Computed values

At the DD-r²SCAN level, a pair made of a magnesium substitutional on silicon and a titanium substitutional on silicon in 4H-SiC (kk configuration on Si sites, total magnetic moment 2 μ_B for q = 0 and 1 μ_B for q = -1) (remark: the spin is unsure) shows a transition level above valence band (0/-1) of 0.77 eV and a transition level below conduction band (0/-1) of 2.73 eV.
At the r2SCAN level, a pair made of a nitrogen substitutional on oxygen and a tantalum substitutional on hafnium in ordered Hf<sub>0.5</sub>Zr<sub>0.5</sub>O<sub>2</sub> (space group Pc) (ordered alloy, lowest-energy configuration for each charge state) (remark: not checked against measurements) shows a transition level above valence band (-1/-2) of 4.34 eV, a pressure coefficient of the transition level's height above the valence band (-1/-2) of 25 meV/GPa and a pressure coefficient of the transition level's depth below the conduction band (-1/-2) of -12 meV/GPa.
According to r2SCAN, C on Ge's site next to C on Ge's site in diamond-cubic Ge (space group Fd-3m) (net spin 1 μB at charge -1 and 0 μB at charge -2) (remark: the spin is unsure; the pair isn't bound at some charges; one charge would lose its carrier to a band; this method missed its lab check) has a transition level above valence band (-1/-2) of 0.47 eV and a transition level below conduction band (-1/-2) of -0.03 eV.
At the DD-r²SCAN level, a tungsten substitutional on cadmium in zinc-blende CdTe (ground-state structure at each charge state q) (remark: not checked against measurements) shows a transition level above valence band (+1/0) of 1.37 eV, a pressure coefficient of the transition level's height above the valence band (+1/0) of -23 meV/GPa and a pressure coefficient of the transition level's depth below the conduction band (+1/0) of 106 meV/GPa.
According to dielectric-dependent range-separated hybrid r²SCAN, substrate-free 1L-MoSi<sub>2</sub>N<sub>4</sub> with one adsorbed Cl atom (remark: a charge is only barely stable; such values missed their lab check) has a transition level above valence band (+1/0) of 0.15 eV, a transition level below conduction band (+1/0) of 2.70 eV and a transition level relative to the vacuum level (+1/0) of -5.88 eV.
According to DD-RSH-CAM, a rhodium substitutional on gallium in zinc-blende GaP (space group F-43m) (remark: less sure for a partly filled d or f shell) has a transition level above valence band (+1/0) of 0.47 eV, a transition level below conduction band (+1/0) of 1.85 eV, a transition level above valence band (0/-1) of 1.29 eV, a transition level below conduction band (0/-1) of 1.02 eV, a transition level above valence band (-1/-2) of 1.62 eV and a transition level below conduction band (-1/-2) of 0.69 eV.
According to r²SCAN with HSE06 band edges, the ruthenium interstitial in ordered Mg<sub>0.5</sub>Zn<sub>0.5</sub>O (space group Pmc2<sub>1</sub>) (alloy with an ordered atomic arrangement) (remark: a lower state may be missing; less sure for a partly filled d or f shell; a charge may not be stable; the host's gap may be too narrow) has a transition level above valence band (+1/0) of 3.08 eV and a transition level below conduction band (+1/0) of 0.79 eV.
At the HSE06 level, a chromium substitutional on aluminum in ordered In<sub>0.25</sub>Al<sub>0.75</sub>As (space group P-43m) (alloy with an ordered atomic arrangement) (remark: less sure for a partly filled d or f shell; this method missed its lab check) shows a transition level above valence band (0/-1) of 0.95 eV and a transition level below conduction band (0/-1) of 1.20 eV.
According to HSE06, a pair made of a boron substitutional on beryllium and a lithium substitutional on beryllium in wurtzite BeO (space group P6<sub>3</sub>mc) (ground-state structure at each charge state q) (remark: the pair may not be bound; its two charges lie on unlike sites or axes; not checked against measurements) has a transition level above valence band (0/-2) of 7.98 eV, a pressure coefficient of the transition level's height above the valence band (0/-2) of 30 meV/GPa and a pressure coefficient of the transition level's depth below the conduction band (0/-2) of 20 meV/GPa.
According to r²SCAN with HSE06 band edges, a sodium substitutional on silicon in Si<sub>2</sub>CN<sub>4</sub> (space group Aea2) (remark: an unsure finite-size correction; the host's gap may be too narrow) has a transition level above valence band (+3/0) of 1.06 eV, a transition level below conduction band (+3/0) of 4.71 eV, a transition level above valence band (-2/-3) of 2.72 eV and a transition level below conduction band (-2/-3) of 3.05 eV.
According to r²SCAN with HSE06 band edges + a polaron self-interaction correction, a strontium substitutional on tantalum in ferroelectric TaLiO<sub>3</sub> (remark: the host's gap is unsure; the carriers probably lie mostly on the host's atoms) has a transition level above valence band (-2/-3) of 1.75 eV and a transition level below conduction band (-2/-3) of 3.69 eV.
At the r²SCAN with HSE06 band edges level, Ag on Si's site in ZrSiO4 (space group I41/amd) (remark: less sure for a partly filled d or f shell; the host's gap may be too narrow) shows a transition level above valence band (+2/0) of 1.24 eV, a transition level below conduction band (+2/0) of 5.21 eV, a transition level above valence band (0/-1) of 1.77 eV, a transition level below conduction band (0/-1) of 4.68 eV, a transition level above valence band (-1/-2) of 3.07 eV and a transition level below conduction band (-1/-2) of 3.37 eV.